Calculated properties

Task: estimate the r²SCAN result for RhSn2 on diamond(111).
Answer: interface energy 3.70 J/m²

Q: What does r²SCAN give for the WSi2/SiGe(001) metal-semiconductor junction?
A: The interface energy is 1.67 J/m².

Q: What does r²SCAN give for the WGe2/CdZnTe2(001) metal-semiconductor junction?
A: The interface energy is 1.48 J/m².

Task: estimate the r²SCAN result for VSi2 on SiGe(001).
Answer: interface energy 1.67 J/m²

Q: What does r²SCAN give for the Sn/InAlAs2(001) metal-semiconductor junction?
A: The interface energy is 0.45 J/m².

Task: estimate the r²SCAN result for the MgRh/3C-SiC(001) metal-semiconductor junction.
Answer: interface energy 0.53 J/m²

Q: What does r²SCAN give for the V2C/GaN(000-1) metal-semiconductor junction?
A: The interface energy is 1.19 J/m².

Task: estimate the r²SCAN result for the RhSi/Si(001) metal-semiconductor junction, with interfacial Ge.
Answer: interface energy 1.36 J/m²

Q: What does r²SCAN give for RhAs on 6H-SiC(000-1)?
A: The interface energy is 1.09 J/m².

Q: What does r²SCAN give for the Pt2Si/Si(110) metal-semiconductor junction, with interfacial B?
A: The interface energy is 0.73 J/m².

Task: estimate the r²SCAN result for the ErSi/InAlP2(001) metal-semiconductor junction.
Answer: interface energy -0.82 J/m²

Task: estimate the r²SCAN result for the ScRe2/GaSb(110) metal-semiconductor junction.
Answer: interface energy 0.50 J/m²